{"compound": "In2O3 in the amorphous phase", "system": "O atom (neighbours In at 2.10 Å (which has 5 O), In at 2.15 Å (6 O), In at 2.23 Å (6 O); 1.64 Å from the defect) at an O vacancy holding one H (charge +1; as H on metal; the missing O was bonded to 4 In; nearest metals In at 2.3 Å, In at 2.4 Å, In at 2.5 Å, In at 2.5 Å and In at 3.0 Å)", "method": "LAK ΔSCF on r2SCAN geometries", "remark": "not checked against measurements; a learned potential made the glass; without the cell's charged background, about 0.2 eV higher per unit of positive charge", "oxygen 1s core-level binding energy minus its mean value in the film without defects [eV]": -0.15}
{"compound": "amorphous HfO2/amorphous Al2O3 heterostructure", "system": "O atom (bonded to 1 Al at 1.74 Å and 2 Hf at 1.99 to 2.76 Å; 3.2 Å from the defect's centre; 1.3 Å into the amorphous Al2O3 from the interface) at an O vacancy (charge -2; 0.5 Å into the amorphous Al2O3 from the interface) in a stack", "method": "PBEsol ΔSCF on HSE06 geometries", "remark": "atoms' shifts narrowly missed their lab check; one small model of the interface", "O 1s chemical shift from the average binding energy in the bulk-like region of the amorphous Al2O3 in the absence of the defect [eV]": -1.06, "initial-state O 1s CLS vs. the mean line of the defect-free a-Al2O3 interior [eV]": -0.38, "ΔBE(O 1s), final-state component, w.r.t. avg. BE inside defect-free a-Al2O3 [eV]": -0.68}